Calculated properties

formula	system	functional	remark	result
one iodine atom incorporated on the cobalt sublattice of CoSi₂ at 3.8 Å below the Co/Si-terminated (110) face	-	r2SCAN+rVV10 on rescaled rev-vdW-DF2 geometries	the same calculation in rev-vdW-DF2 missed its lab check on pure metals	ΔE_sub for μ(I) = E(HI gas) − ½ E(H₂ gas) and μ(Co) = E(FM solid Co) 5.16 eV
Mo_Ni substitutional defect in amorphous Ni₅₀Zr₅₀	site-averaged	RPBE on r2SCAN geometries	not checked against measurements; a learned potential made the glass; only 2 sites gave a value	E_sub with μ_Mo and μ_Ni set to the bulk elements 1.38 eV
substitutional Sn at the Ta site 1.2 Å below the Si-terminated TaSi₂(101̄2) surface	optimized geometry has Sn off its nominal site	BEEF-vdW on rescaled rev-vdW-DF2 geometries	the same calculation in rev-vdW-DF2 missed its lab check on pure metals	substitution energy E_sub (Sn from solid α-Sn, Ta to solid Ta) 1.66 eV
Ni replacing one Si atom in the outermost atomic layer of the Si-terminated (112) surface of tetragonal WSi₂	-	r2SCAN+rVV10 on rescaled rev-vdW-DF2 geometries	the same calculation in rev-vdW-DF2 missed its lab check on pure metals; metastable, as the impurity lies lower away from the site	substitution energy relative to bulk Si and ferromagnetic bulk Ni 0.70 eV; impurity segregation energy, E(this site) − E(same site type 4.4 Å deep) -0.86 eV
one O atom filling a monovacancy 4.6 Å beneath the W(100) surface	optimized geometry has O off its nominal site	r2SCAN+rVV10 on rescaled rev-vdW-DF2 geometries	the same calculation in rev-vdW-DF2 missed its lab check on pure metals	O_W defect formation energy with chemical potentials from gas-phase H₂O minus H₂ for O and the elemental solid for W 3.62 eV
Al_Ti substitutional defect in amorphous Ti₄₂Si₈N₅₀	site-averaged	PBEsol on r2SCAN geometries	not checked against measurements; a learned potential made the glass	E_sub with μ_Al and μ_Ti set to the bulk elements 1.25 eV
Pt in place of one Al atom 4.0 Å below the Al-terminated Al3Ta(110) surface	-	rev-vdW-DF2	this method missed its lab check on pure metals	formation energy of substitutional Pt on the Al site (referenced to the elemental solids) 0.00 eV
W in place of one Ru atom 3.9 Å below the stepped Ru(10-15) surface	-	RPBE on rescaled rev-vdW-DF2 geometries	the same calculation in rev-vdW-DF2 missed its lab check on pure metals	formation energy of substitutional W on the Ru site (referenced to the elemental solids) -0.34 eV
Zn in place of one Si atom 0.4 Å below the Si-terminated NbSi2(10-12) surface	-	rev-vdW-DF2	this method missed its lab check on pure metals	formation energy of substitutional Zn on the Si site (referenced to the elemental solids) 0.69 eV; impurity segregation energy, E(this site) − E(same site type 4.1 Å deep) -0.44 eV
C replacing one Si atom at a depth of 0.6 Å in Ni-terminated δ-Ni₂Si(100)	shortest axis b, longest axis c	BEEF-vdW on rescaled rev-vdW-DF2 geometries	the same calculation in rev-vdW-DF2 missed its lab check on pure metals; the clean slab may be magnetic	energy cost of replacing one silicon atom by carbon, relative to gaseous CH₄ less 2 H₂ and to solid silicon 3.77 eV
Ag in place of one Ir atom in the top plane of the Ir(100) surface	-	rev-vdW-DF2	this method missed its lab check on pure metals; the real surface reconstructs, unlike this one	formation energy of substitutional Ag on the Ir site (referenced to the elemental solids) -0.17 eV; impurity segregation energy, E(this site) − E(same site type 3.8 Å deep) -1.55 eV
substitutional C on the Si site 4.6 Å below the Si/Ti-terminated C54-TiSi₂(131) surface	axis convention a < b < c, C relaxes away from the substitutional site	rev-vdW-DF2	this method missed its lab check on pure metals	energy cost of replacing one silicon atom by carbon, relative to gaseous CH₄ less 2 H₂ and to solid silicon 4.09 eV